Calculated properties

At the r²SCAN level, Sc$_5$Sb$_4$S [I4/m] shows a net moment of 0.0 μB/atom.

According to ensemble Monte Carlo (on r²SCAN's valleys corrected by HSE06), kesterite Cu$_2$BeSnS$_4$ (bands: hse06, direction: fastest, kelvin: 300, field: 100, length: 50) has an electron mobility along the field by Monte Carlo of 690 cm²/(V s).

At the r²SCAN level, the (013) surface of Ge3Si13 [P1] (remark: may be polar) shows a surface energy of 1.6 J/m2.

According to anisotropic Eliashberg theory in r²SCAN, C54 titanium disilicide (spin-orbit: if heavy) has a superconducting temperature by anisotropic Eliashberg theory in r2SCAN, with any correction for spin-orbit coupling of 0.0 K.

At the r²SCAN level, Ti$_4$Al$_2$CO [Pmma] (temperature: 300, grain: 20) (remark: without scattering by electrons; metallic, and in good metals electrons carry most of the heat; the lattice part leaves out scattering by electrons, so may be too high) shows a lattice thermal conductivity in its best direction at 300 K by the Boltzmann equation in r2SCAN of 25.99 W/(m K), a mean lattice thermal conductivity with one isotope of each element at 300 K by the Boltzmann equation in r2SCAN of 21.59 W/(m K), a lattice thermal conductivity along a at 300 K by the Boltzmann equation in r2SCAN of 17.01 W/(m K), a lattice thermal conductivity along b at 300 K by the Boltzmann equation in r2SCAN of 25.99 W/(m K) and a lattice thermal conductivity along c at 300 K by the Boltzmann equation in r2SCAN of 18.46 W/(m K).

At the GGA-PBEsol level, SrSc$_2$O$_2$ [I4/mmm] shows an energy of formation of -2.3 eV/atom.

According to AMSET (on HSE06's bands), ilmenite-type TlSbO$_3$ has a mobility of electrons in the photodiode of 4.8 cm²/(V s) and a mobility of holes in the photodiode of 13.5 cm²/(V s).

According to r²SCAN+U, Ba$_3$MnO$_5$ [I4/mcm] has a shear modulus of 36 GPa and a Young's modulus of 95 GPa.